LAK on r2SCAN geometries predicts that a Zn atom (bonded to 4 O; 3.34 Å from the defect) at interstitial H (charge -1; as a hydroxyl; nearest metals Ga at 2.5 Å, Zn at 2.5 Å, In at 2.6 Å, In at 2.6 Å and Zn at 3.3 Å) in amorphous InGaZnO4 (cooled at 3 K/ps) (remark: such values missed their lab check; a learned potential made the glass; it may ionize in a larger cell; metals trap two of the electrons, and in HSE06 such forms are almost never as stable as charge +1) has a quadrupole coupling C_Q of ⁶⁷Zn of -25.0 MHz. LAK on r2SCAN geometries gives a Zn atom (bonded to 4 O; 3.54 Å from the defect) at an O vacancy (charge 0; the missing O was bonded to 2 In and 2 Zn; nearest metals Zn at 1.7 Å, In at 2.0 Å, Zn at 2.3 Å, In at 2.5 Å and In at 3.2 Å) in amorphous 3:1:2 indium-gallium-zinc oxide (remark: such values missed their lab check; a learned potential made the glass; it may ionize in a larger cell) a quadrupole coupling C_Q of ⁶⁷Zn of 21.3 MHz. HSE06 on r2SCAN geometries gives a Zn atom (bonded to 4 O; to 5 O without the defect; 3.05 Å from the defect) at interstitial H (charge -1; as a hydroxyl; nearest metals Ga at 2.4 Å, In at 2.5 Å, Ga at 2.8 Å, Ga at 2.9 Å and In at 3.0 Å) in amorphous 1:2:1 indium-gallium-zinc oxide (remark: such values missed their lab check; a learned potential made the glass; it may ionize in a larger cell; metals trap two of the electrons, and in HSE06 such forms are almost never as stable as charge +1; includes a lasting rearrangement of the glass) a quadrupole coupling C_Q of ⁶⁷Zn of 30.2 MHz. LAK on r2SCAN geometries gives a Zn atom (bonded to 5 O at 1.95 to 2.16 Å) in amorphous 1:3:2 indium-gallium-zinc oxide (defect-free, quenched sample 1) (remark: such values missed their lab check; a learned potential made the glass) a quadrupole coupling C_Q of ⁶⁷Zn of -14.1 MHz. HSE06 on r2SCAN geometries predicts that a Zn atom (bonded to 3 O and 1 H; to 4 O without the defect; 1.69 Å from the defect) at an O vacancy holding two H (charge +2; as one H on metal and a hydroxyl; the missing O was bonded to 1 In and 3 Zn; nearest metals Zn at 1.9 Å, Zn at 2.0 Å, Zn at 2.4 Å, In at 2.6 Å and Ga at 3.1 Å) in amorphous 1:1:4 indium-gallium-zinc oxide (remark: such values missed their lab check; a learned potential made the glass) has a quadrupole coupling C_Q of ⁶⁷Zn of 21.7 MHz. LAK on r2SCAN geometries gives a Zn atom (bonded to 5 O at 1.96 to 2.35 Å) in amorphous In-Ga-Zn oxide (In:Ga:Zn = 1:3:6) (defect-free, quenched sample 2) (remark: such values missed their lab check; a learned potential made the glass; the sign means little, as η is near 1) a quadrupole coupling C_Q of ⁶⁷Zn of -17.2 MHz. HSE06 on r2SCAN geometries predicts that a Zn atom (bonded to 4 O; to 5 O without the defect; 3.86 Å from the defect) at an O vacancy holding two H (charge +2; as one H on metal and a hydroxyl; the missing O was bonded to 2 In and 2 Zn; nearest metals In at 2.0 Å, Zn at 2.5 Å, In at 2.8 Å, Zn at 3.1 Å and Zn at 3.5 Å) in amorphous In-Ga-Zn oxide (In:Ga:Zn = 1:1:2) (remark: such values missed their lab check; a learned potential made the glass; the sign means little, as η is near 1) has a quadrupole coupling C_Q of ⁶⁷Zn of 14.8 MHz. DFT (r2SCAN) gives a Zn atom (bonded to 4 O; 3.41 Å from the defect) at an O vacancy (charge +2; the missing O was bonded to 3 In and 1 Zn; nearest metals Zn at 2.1 Å, In at 2.2 Å, In at 2.5 Å, In at 2.7 Å and Zn at 3.4 Å) in amorphous In-Zn oxide (In:Zn = 1:1) (remark: such values missed their lab check; a learned potential made the glass) a quadrupole coupling C_Q of ⁶⁷Zn of 15.0 MHz and a field-gradient asymmetry η of 0.69. HSE06 on r2SCAN geometries predicts that a Zn atom (bonded to 4 O at 1.94 to 2.03 Å) (the higher in coupling of 2 such) in amorphous In-Zn mixed oxide with a molar In-to-Zn ratio of 1:3 (defect-free, quenched sample 1) (remark: such values missed their lab check; a learned potential made the glass) has a quadrupole coupling C_Q of ⁶⁷Zn of 20.4 MHz. DFT (r2SCAN) gives a Zn atom (bonded to 3 O; to 4 O without the defect; 1.74 Å from the defect) at an O vacancy (charge 0; the missing O was bonded to 1 In and 3 Zn; nearest metals In at 1.3 Å, Zn at 1.7 Å, Zn at 2.4 Å, Zn at 2.6 Å and Zn at 3.5 Å) in amorphous In-Zn oxide (In:Zn = 1:2) (remark: such values missed their lab check; a learned potential made the glass) a quadrupole coupling C_Q of ⁶⁷Zn of -17.9 MHz and a field-gradient asymmetry η of 0.68. HSE06 on r2SCAN geometries predicts that a Zn atom (bonded to 5 O; 3.37 Å from the defect) at interstitial H (charge -1; as H on metal; nearest metals In at 1.9 Å, In at 2.0 Å, Ga at 2.8 Å, Ga at 3.0 Å and In at 3.3 Å) in amorphous In-Ga-Zn oxide (In:Ga:Zn = 2:2:1) (remark: such values missed their lab check; a learned potential made the glass; usually not the lowest form at this charge) has a quadrupole coupling C_Q of ⁶⁷Zn of 19.0 MHz. DFT (r2SCAN) predicts that a Zn atom (bonded to 5 O; 3.16 Å from the defect) at interstitial H (charge -1; as H on metal; nearest metals Zn at 1.7 Å, In at 2.0 Å, In at 2.8 Å, In at 3.0 Å and Zn at 3.1 Å) in amorphous In-Ga-Zn oxide (In:Ga:Zn = 5:1:6) (remark: such values missed their lab check; a learned potential made the glass; usually not the lowest form at this charge) has a quadrupole coupling C_Q of ⁶⁷Zn of -15.2 MHz and a field-gradient asymmetry η of 0.60.